DFT results

| compound | space group | method | max. atomic spin moment m_s [μ_B] |
|---|---|---|---|
| Na2CoFeO4 | P-3m1 | GGA-PBE | 3.939 |